Q: What does r²SCAN+rVV10 give for Co₂NiNa₂S₄ (space group C2/m)?
A: The magnetic moment is 0.0 Bohr magnetons per atom.

Q: What does r²SCAN+U give for BaCoTeO6 (space group P6322)?
A: The magnetic moment is 0.0 Bohr magnetons per atom.

Task: estimate the r²SCAN result for Rb₂SiF₆ (space group P6₃mc).
Answer: magnetic moment 0.0 Bohr magnetons per atom

Task: estimate the r²SCAN result for SrZn(CN2)2 (space group I-42d).
Answer: magnetic moment 0.0 Bohr magnetons per atom

Q: What does r²SCAN+rVV10 give for Cs2SnAs2 (space group Ibam)?
A: The magnetic moment is 0.0 Bohr magnetons per atom.

Task: estimate the r²SCAN result for Zn₁₁Ni₆La₂ (space group R3̄m).
Answer: magnetic moment 0.1 Bohr magnetons per atom

Q: What does r²SCAN give for In₂NiBa₇ (space group Imm2)?
A: The magnetic moment is 0.1 Bohr magnetons per atom.

Q: What does r²SCAN give for NaLuO2 (space group I41/amd)?
A: The magnetic moment is 0.0 Bohr magnetons per atom.

Task: estimate the r²SCAN+rVV10 result for Mn₂KSbTe (space group I4mm).
Answer: magnetic moment 0.0 Bohr magnetons per atom

Task: estimate the r²SCAN+U result for V₂ZnO₆ (space group C222₁).
Answer: magnetic moment 0.0 Bohr magnetons per atom

Q: What does r²SCAN+rVV10 give for HoOBr (space group P4/nmm) (remark: 4f moments left out)?
A: The magnetic moment is 0.0 Bohr magnetons per atom.

Task: estimate the r²SCAN+U result for RhCrCaO₄ (space group P2₁/m).
Answer: magnetic moment 0.0 Bohr magnetons per atom

Task: estimate the HSE06 result for LiSiON (space group Cc).
Answer: magnetic moment 0.0 Bohr magnetons per atom

Task: estimate the r²SCAN result for B5P (space group P4mm).
Answer: magnetic moment 0.0 Bohr magnetons per atom

Q: What does r²SCAN give for LaAlN2 (space group P21/c)?
A: The magnetic moment is 0.0 Bohr magnetons per atom.

Task: estimate the r²SCAN result for Cu2(PO4)Cl (space group P21/c) (remark: the magnetic order is undecided).
Answer: magnetic moment 0.0 Bohr magnetons per atom